Simulation summary

Compound & System & Functional & Remark & log10 of the relative uptake rate on Ru(0001) versus SiO2 at 150 °C & log10 of the relative uptake rate on Ru(0001) versus SiO2 at 250 °C \\
\hline
Ru(0001) (clean) vs. a-SiO2 (4.1 OH nm⁻²) & initial uptake of tris(dimethylamino)silane after the inhibitor (dimethylamino)trimethylsilane (100 Pa; a layer with a one-molecule gap in each cell wherever it stays), precursor pressure of 10 Pa & transition-state theory on rev-vdW-DF2//r2SCAN+rVV10 (no better than guessing on published processes) & this method missed its lab check on sticking probabilities; first steps on ideal surfaces, not a film's selectivity; one patch of a glass that a learned potential made; the slab has a lower form; this approach missed its lab check on selectivity; uptake on Ru(0001) may be too high; uptake on SiO2 is rough & 12.1 & 11.2 \\